Simulation summary

[r²SCAN] MnMoWTi (F-43m, cubic): absorption of a small sphere in water (400 to 700 nm) = 8.3 μm²/μm³, absorption of a small sphere in water (700 to 1350 nm) = 4.0 μm²/μm³
[r2SCAN+rVV10] ZrBr (zirconium(I) bromide) (R-3m, rhombohedral): absorption of a small sphere in water (400 to 700 nm) = 9.5 μm²/μm³, absorption of a small sphere in water (700 to 1350 nm) = 3.7 μm²/μm³
[r²SCAN] Sc4CuC2Bi (P-6m2, hexagonal): absorption of a small sphere in water (400 to 700 nm) = 15 μm²/μm³, absorption of a small sphere in water (700 to 1350 nm) = 7.4 μm²/μm³
[r²SCAN] LaNi2Al2 (Fddd): absorption of a small sphere in water (400 to 700 nm) = 21 μm²/μm³, absorption of a small sphere in water (700 to 1350 nm) = 6.7 μm²/μm³
[r²SCAN] IrSrAs (P2_13, cubic): absorption of a small sphere in water (400 to 700 nm) = 16 μm²/μm³, absorption of a small sphere in water (700 to 1350 nm) = 6.7 μm²/μm³
[r²SCAN] CuNiCoSi (F-43m, cubic): absorption of a small sphere in water (400 to 700 nm) = 23 μm²/μm³, absorption of a small sphere in water (700 to 1350 nm) = 5.0 μm²/μm³
[r²SCAN] Y2Cu2Se (R-3m): absorption of a small sphere in water (400 to 700 nm) = 27 μm²/μm³, absorption of a small sphere in water (700 to 1350 nm) = 7.5 μm²/μm³
[r²SCAN] TaVB2 (Amm2): absorption of a small sphere in water (400 to 700 nm) = 14 μm²/μm³, absorption of a small sphere in water (700 to 1350 nm) = 4.5 μm²/μm³
[r²SCAN] Pb3CuY5 (P6_3/mcm, hexagonal): absorption of a small sphere in water (400 to 700 nm) = 16 μm²/μm³, absorption of a small sphere in water (700 to 1350 nm) = 5.4 μm²/μm³
[r²SCAN] InPdBaSi2 (I4mm, tetragonal): absorption of a small sphere in water (400 to 700 nm) = 21 μm²/μm³, absorption of a small sphere in water (700 to 1350 nm) = 5.4 μm²/μm³
[r²SCAN] GaIr2CaSi (P4/nmm, tetragonal): absorption of a small sphere in water (400 to 700 nm) = 17 μm²/μm³, absorption of a small sphere in water (700 to 1350 nm) = 5.0 μm²/μm³
[r²SCAN] NbRhZn2 (F-43m): absorption of a small sphere in water (400 to 700 nm) = 10 μm²/μm³, absorption of a small sphere in water (700 to 1350 nm) = 1.3 μm²/μm³
[r²SCAN] YFe2Ge2 (I4/mmm): absorption of a small sphere in water (400 to 700 nm) = 18 μm²/μm³, absorption of a small sphere in water (700 to 1350 nm) = 5.6 μm²/μm³
[r²SCAN] CaPt3B (P-6m2): absorption of a small sphere in water (400 to 700 nm) = 13 μm²/μm³, absorption of a small sphere in water (700 to 1350 nm) = 3.6 μm²/μm³
[r²SCAN] WPt2 (Immm): absorption of a small sphere in water (400 to 700 nm) = 8.3 μm²/μm³, absorption of a small sphere in water (700 to 1350 nm) = 3.2 μm²/μm³
[r²SCAN] Cu2MgSr2 (P4/mbm, tetragonal): absorption of a small sphere in water (400 to 700 nm) = 35 μm²/μm³, absorption of a small sphere in water (700 to 1350 nm) = 5.0 μm²/μm³
[r²SCAN] PdNi2Ti2 (P4/mbm, tetragonal): absorption of a small sphere in water (400 to 700 nm) = 9.5 μm²/μm³, absorption of a small sphere in water (700 to 1350 nm) = 5.1 μm²/μm³
[r²SCAN] CuBaGe2 (R-3m, rhombohedral): absorption of a small sphere in water (400 to 700 nm) = 14 μm²/μm³, absorption of a small sphere in water (700 to 1350 nm) = 5.5 μm²/μm³
[r²SCAN] AlGa2Au4Sr (R-3m, rhombohedral): absorption of a small sphere in water (400 to 700 nm) = 14 μm²/μm³, absorption of a small sphere in water (700 to 1350 nm) = 2.9 μm²/μm³
[r²SCAN] Zn2MgCa5 (I4/mcm, tetragonal): absorption of a small sphere in water (400 to 700 nm) = 70 μm²/μm³, absorption of a small sphere in water (700 to 1350 nm) = 4.4 μm²/μm³
[r²SCAN] Ta14AuS2 (R-3): absorption of a small sphere in water (400 to 700 nm) = 11 μm²/μm³, absorption of a small sphere in water (700 to 1350 nm) = 3.8 μm²/μm³
[r²SCAN] SrZnGaGe2 (I-4m2): absorption of a small sphere in water (400 to 700 nm) = 11 μm²/μm³, absorption of a small sphere in water (700 to 1350 nm) = 3.9 μm²/μm³
[r²SCAN] Nb2Lu2O7 (Fd-3m, cubic): absorption of a small sphere in water (400 to 700 nm) = 4.1 μm²/μm³, absorption of a small sphere in water (700 to 1350 nm) = 3.5 μm²/μm³
[r²SCAN] ordered NiGa0.5Al0.5 (Fm-3m, cubic): absorption of a small sphere in water (400 to 700 nm) = 20 μm²/μm³, absorption of a small sphere in water (700 to 1350 nm) = 10 μm²/μm³
[r²SCAN] Cu2O (red copper oxide) (P2_1/m, monoclinic): absorption of a small sphere in water (400 to 700 nm) = 11 μm²/μm³, absorption of a small sphere in water (700 to 1350 nm) = 3.4 μm²/μm³
[r²SCAN] Cu3Pd2La (Cmmm, orthorhombic): absorption of a small sphere in water (400 to 700 nm) = 17 μm²/μm³, absorption of a small sphere in water (700 to 1350 nm) = 4.6 μm²/μm³
[r²SCAN] In3RuNb12 (Pmmm, orthorhombic): absorption of a small sphere in water (400 to 700 nm) = 12 μm²/μm³, absorption of a small sphere in water (700 to 1350 nm) = 3.4 μm²/μm³
[r2SCAN+rVV10] GaNiBa (C2/m, monoclinic): absorption of a small sphere in water (400 to 700 nm) = 26 μm²/μm³, absorption of a small sphere in water (700 to 1350 nm) = 7.6 μm²/μm³
[r²SCAN] Zn12Ni5Sr2 (R-3m, rhombohedral): absorption of a small sphere in water (400 to 700 nm) = 17 μm²/μm³, absorption of a small sphere in water (700 to 1350 nm) = 4.8 μm²/μm³
[r2SCAN+rVV10] Ag2PoSe3 (C2/c, monoclinic): absorption of a small sphere in water (400 to 700 nm) = 14 μm²/μm³, absorption of a small sphere in water (700 to 1350 nm) = 2.8 μm²/μm³
[r²SCAN] IrFeTi4 (P4/mmm, tetragonal): absorption of a small sphere in water (400 to 700 nm) = 9.9 μm²/μm³, absorption of a small sphere in water (700 to 1350 nm) = 3.6 μm²/μm³
[r²SCAN] InPd4Y (F-43m, cubic): absorption of a small sphere in water (400 to 700 nm) = 19 μm²/μm³, absorption of a small sphere in water (700 to 1350 nm) = 4.5 μm²/μm³